{"compound": "gaseous SbMe(OSiMe3)", "system": "name: methyl(trimethylsiloxo)antimony", "method": "ωB97M-V//ωB97X-D3(BJ)", "remark": "not checked against measurements", "adiabatic electron affinity [eV]": 1.15}
{"compound": "gaseous SiCl2(hfac)", "system": "name: dichloro(hexafluoroacetylacetonato)silicon", "method": "ωB97M-V//ωB97X-D3(BJ)", "remark": "not checked against measurements", "adiabatic electron affinity [eV]": 2.23}
{"compound": "gaseous Cr(CO)5(PF3)", "system": "name: pentacarbonyl(trifluorophosphine)chromium", "method": "B2GP-PLYP-D3(BJ)//ωB97X-D3(BJ)", "remark": "not checked against measurements", "adiabatic electron affinity [eV]": 0.60, "anion vertical detachment energy [eV]": 3.34}
{"compound": "gaseous V(NtBu)I3", "system": "name: (tert-butylimido)triiodovanadium", "method": "r2SCAN-D4//ωB97X-D3(BJ)", "remark": "not checked against measurements; the double hybrid and the other functionals disagree", "adiabatic electron affinity [eV]": 2.77}
{"compound": "gaseous InMe3(NHMe2)", "system": "name: (dimethylamine)trimethylindium", "method": "CCSD(T)//ωB97X-D3(BJ)", "remark": "not checked against measurements; the ion is at best metastable; a dipole-bound anion wouldn't show in this basis", "adiabatic electron affinity (the anion is in loosely held pieces) [eV]": -0.32}
{"compound": "gaseous BCl(hfac)", "system": "name: chloro(hexafluoroacetylacetonato)boron", "method": "ωB97M-V//ωB97X-D3(BJ)", "remark": "not checked against measurements", "adiabatic electron affinity [eV]": 2.14}
{"compound": "gaseous PtHMe(cod)", "system": "name: (1,5-cyclooctadiene)hydrido(methyl)platinum", "method": "B2GP-PLYP-D3(BJ)//ωB97X-D3(BJ)", "remark": "not checked against measurements; the ion is at best metastable; a dipole-bound anion wouldn't show in this basis", "adiabatic electron affinity [eV]": -0.08}
{"compound": "gaseous P(NH2)(OtBu)2", "system": "name: aminobis(tert-butoxy)phosphine", "method": "B2GP-PLYP-D3(BJ)//ωB97X-D3(BJ)", "remark": "not checked against measurements; the ion is at best metastable", "adiabatic electron affinity (the anion is in loosely held pieces) [eV]": -0.18, "anion vertical detachment energy (the anion is in loosely held pieces) [eV]": 2.88}
{"compound": "gaseous AlMe(NC4H8)", "system": "name: methyl(pyrrolidino)aluminium", "method": "ωB97M-V//ωB97X-D3(BJ)", "remark": "not checked against measurements", "adiabatic electron affinity [eV]": 1.11}
{"compound": "gaseous As(OtBu)2", "system": "name: bis(tert-butoxo)arsenic", "method": "ωB97M-V//ωB97X-D3(BJ)", "remark": "not checked against measurements", "adiabatic electron affinity [eV]": 1.04}
{"compound": "gaseous AlMe2(CH2SiMe3)", "system": "name: dimethyl(trimethylsilylmethyl)aluminium", "method": "CCSD(T)//ωB97X-D3(BJ)", "remark": "not checked against measurements; the ion is at best metastable", "adiabatic electron affinity [eV]": 0.13, "anion vertical detachment energy [eV]": 0.80}
{"compound": "gaseous CoCp(PMe3)", "system": "name: (cyclopentadienyl)(trimethylphosphine)cobalt", "method": "r2SCAN-D4//ωB97X-D3(BJ)", "remark": "not checked against measurements; more diffuse functions might bind the anion more; the ion is at best metastable; a dipole-bound anion wouldn't show in this basis", "adiabatic electron affinity [eV]": 0.15}
{"compound": "gaseous WOCl3(thf)", "system": "name: trichlorooxo(tetrahydrofuran)tungsten", "method": "ωB97M-V//ωB97X-D3(BJ)", "remark": "not checked against measurements; a ground state's spin is unsure", "adiabatic electron affinity [eV]": 1.68}
{"compound": "gaseous InMe2(iPr-amd)", "system": "name: (N,N'-diisopropylacetamidinato)dimethylindium", "method": "PBE0-D3(BJ)//ωB97X-D3(BJ)", "remark": "not checked against measurements; the ion is at best metastable", "adiabatic electron affinity (the anion is rearranged) [eV]": -0.15, "anion vertical detachment energy (the anion is rearranged) [eV]": 1.73}
{"compound": "gaseous RhO3", "system": "name: rhodium trioxide", "method": "CCSD(T)//ωB97X-D3(BJ)", "adiabatic electron affinity [eV]": 3.80}
{"compound": "gaseous MnCp(CO)2(CNMe)", "system": "name: dicarbonyl(cyclopentadienyl)(methyl isocyanide)manganese", "method": "PBE0-D3(BJ)//ωB97X-D3(BJ)", "remark": "not checked against measurements; the ion is at best metastable; a dipole-bound anion wouldn't show in this basis", "adiabatic electron affinity [eV]": -0.05}